Computed values

* IrCu2Ga [P4/mmm]: DFT-HSE06 heat of formation -0.26 eV per atom
* PbSn3Te2Se2 [Cmmm]: revTPSS (remark: doubtful: the cell and its end members may not have kept one structure) ΔE_mix vs. Cmmm PbSn3Te4 and Cmmm PbSn3Se4 40.19 meV atom⁻¹
* Gd3YO [Pm-3m], at 0.5 GPa: HSE12s theoretical E_gap 0.00 eV
* TlAsTe2 [R3m]: DFT-PBEsol (remark: doubtful) average lattice thermal conductivity at 300 K 0.906 W/m-K, κ_lat ⊥ c at 300 K 1.004 W/m-K, c-axis component of the lattice thermal conductivity tensor at 300 K 0.709 W/m-K, κl,avg (300 K, no isotope scattering) 0.907 W/m-K
* MgV2O6 [C2/m], +1.6% biaxial strain in the (001) plane, other dimensions held: DD-r²SCANH (remark: doubtful: this method may have relaxed the cell to another structure than the given one) theoretical E_gap 5.25 eV
* Cs2HgPo2 [C2/m], [001] axis strained by +1.5%, remaining dimensions unchanged: DFT-HSE06 theoretical Eg (direct) 1.857 eV
* ordered NbAs0.25P0.75 [C2], -1.5% biaxial strain parallel to (001): DFT-HSE06 cell volume per atom 15.7 Å³/atom
* ReMoB2 [Amm2]: DFT (LDA) cell volume per atom 9.9 Å³/atom
* PtAg2Cu3 [P-6m2]: DFT-PBEsol lowest ω_opt(Γ) (< 0 if imaginary) 41.06 cm⁻¹
* PtNiGeSi [Pmm2], at 2.5 GPa: DFT (LDA) N(E) within ~0.2 eV of EF 0.233 states/eV per atom, mean carrier speed at the Fermi energy 6.466 10⁵ m/s
* Sc2As [P4/nmm]: DFT-HSE06 cell volume per atom 19.8 Å³/atom
* CdAl4P4Se [R3m]: DFT-HSE06 theoretical E_gap 2.29 eV
* AgCu2InSe4 [I-42m]: PET-MAD-S 1.6 (machine-learned potential) lowest ω_opt(Γ) (< 0 if imaginary) 52.20 cm⁻¹
* LaCu2BiO2S2 [P4mm]: DFT-r2SCAN elastic stiffness constant C33 110.5 GPa, elastic stiffness constant C44 26.61 GPa, polycrystalline Poisson's ratio ν (Hill average) 0.320, longitudinal sound velocity vl (polycrystalline) 4.364 km/s, polycrystalline shear wave velocity 2.247 km/s, Debye temperature from elastic constants 294.2 K
* TiCuAl2 [P4/mmm]: DFT-HSE06 Debye temperature from elastic constants 551.8 K
* ordered Ba0.5Ca0.5Mg [P4/mmm]: DFT-PBEsol N(E) within ~0.2 eV of EF 0.908 states/eV per atom, mean carrier speed at the Fermi energy 3.835 10⁵ m/s